TPSS gives HfSi2GeO8 in P-1 (remark: doubtful: it includes the strain energy of another functional's geometry) an alloy formation enthalpy from the C2/m parent compounds Hf3GeO8 and Si3GeO8 of 77.22 meV/atom.